Computed values

The (100) facet of ordered ZnSe0.4Te0.6 (space group Imm2) (film 8.3 angstroms in thickness) was studied in DFT-HSE06, where its conduction band minimum below the vacuum level equals 3.2 eV.
Arsenic replacing phosphorus in a sheet of NaAlP2Se6 (x_As = 7.14%) was studied in DFT-PBEsol, where its conduction band minimum below the vacuum level equals 4.1 eV.
The (100) surface of CdSn2Te3 (space group I4/mmm) (8.8 Å film) was studied in DFT-HSE06 (remark: doubtful: this k-mesh is coarse for a metal), where its conduction band minimum below the vacuum level equals 4.1 eV.
The (001) facet of Cs2PdH2 (space group Pnnm) (film 8.1 angstroms in thickness) was studied in HISS+SOC, where its conduction band minimum below the vacuum level equals 1.1 eV.
The (10-10) facet of Cd5ZnSe6 (space group P31m) (film 6.4 angstroms in thickness) was studied in DFT-PBEsol, where its conduction band minimum below the vacuum level equals 4.0 eV.
The (11-20) facet of K2CuCoH6 (space group P-3m1) (film 11.1 angstroms in thickness) was studied in DFT-PBEsol, where its conduction band minimum below the vacuum level equals 2.1 eV.
Within DFT (LDA), the (11-20) facet of MgCd3STe3 (space group R3m) (film 8.9 angstroms in thickness) is found to have a conduction band minimum below the vacuum level of 4.0 eV.
The (11-20) surface of Ca2LaBiO6 (space group R-3) (12.0 Å film) was studied in DFT-PBEsol, where its conduction band minimum below the vacuum level equals 4.0 eV.